When tetragonal CuAu6Sb (No. 123) is calculated with DFT (r2SCAN), the absorption cross section per unit volume of a small sphere in water from 400 to 700 nm is 21 μm²/μm³ and the absorption cross section per unit volume of a small sphere in water from 700 to 1350 nm is 2.8 μm²/μm³.

We ran DFT (r2SCAN) on orthorhombic Ho3Co2Ge3 (No. 63) and found that its Ho 5d orbital occupancy per atom is 2.2, its occupied Ho 5d band center relative to the Fermi level is -2.47 eV, its Co 3d orbital occupancy per atom is 7.9, its occupied Co 3d band center relative to the Fermi level is -1.93 eV, its Ge 4s orbital occupancy per atom is 1.3 and its occupied Ge 4s band center relative to the Fermi level is -8.92 eV.

We ran DFT (r2SCAN) on tetragonal V2NiGe (No. 123) and found that its E_f is -0.35 eV/atom.

We ran hybrid DFT (HSE06) on tetragonal BaSr2Ca2F10 (No. 139) and found that its theoretical minimum direct band gap is 8.68 eV and its theoretical band gap including spin-orbit coupling is 8.63 eV.

We ran r2SCAN+rVV10 shifted to the HSE06 gap on monoclinic Ca5SnSe6 (No. 12) and found that its long-wavelength refractive index is 2.48, its electronic dielectric constant is 6.13, its refractive index at 589 nm is 2.65, its birefringence in the long-wavelength limit is 0.002, its refractive-index anisotropy at 589 nm is 0.004 and its photon energy hν at the 1 per micron onset of direct absorption is 3.09 eV.

We ran r2SCAN+U on rhombohedral Tl2U3NpO12 (No. 166) and found that its Js is 0.097 T.

We ran r2SCAN+rVV10 on monoclinic Rb2TiI4Cl2 (No. 12) and found that its absolute value of the nuclear quadrupole coupling constant of titanium is 30.4 MHz, its frequency of the uppermost Ti NQR line is 6.51 MHz, its electric field gradient Vzz at I is 31.7 ×10²¹ V/m², its electric field gradient asymmetry η at the iodine nucleus is 0.30, its absolute value of the nuclear quadrupole coupling constant of iodine is 527 MHz and its frequency of the uppermost I NQR line is 155 MHz.

When RbNdF4 (Pnma) is calculated with r2SCAN shifted to the HSE06 gap, the long-wavelength refractive index is 1.53, the electronic dielectric constant is 2.34, the refractive index at 589 nm is 1.54, the birefringence in the long-wavelength limit is 0.008, the refractive-index anisotropy at 589 nm is 0.009 and the reciprocal dispersive power is 94.

When monoclinic K3SbBr6 (No. 14) is calculated with r2SCAN+rVV10, the electric field gradient Vzz at Sb is 1.66 ×10²¹ V/m², the electric field gradient asymmetry η at the antimony nucleus is 0.44, the absolute value of the nuclear quadrupole coupling constant of antimony is 21.8 MHz and the frequency of the uppermost Sb NQR line is 6.31 MHz.

We ran DFT (r2SCAN) on tetragonal Cu2SnSiAs4 (No. 82) and found that its partial DOS of Cu 3d states at EF per eV and Cu atom is 0.38, its partial DOS of Sn 5s states at EF per eV and Sn atom is 0.018, its partial DOS of Sn 5p states at EF per eV and Sn atom is 0.22, its partial DOS of Si 3p states at EF per eV and Si atom is 0.085, its partial DOS of As 4s states at EF per eV and As atom is 0.028 and its partial DOS of As 4p states at EF per eV and As atom is 0.65.

We ran DFT (r2SCAN) on Sc6GaAs2S3 (C2/m) and found that its Re(ε) at 633 nm is 2.9 and its dielectric loss factor ε″ at 633 nm wavelength is 11.

When monoclinic Ca2PaP3 (No. 12) is calculated with DFT (r2SCAN), the effective hole mass along a direction tilted 2° from the normal to the b–c plane is 2.1 m_e, the b-axis hole effective mass is 2.2 m_e and the hole effective mass mh* at 2° from [001] is 2.3 m_e.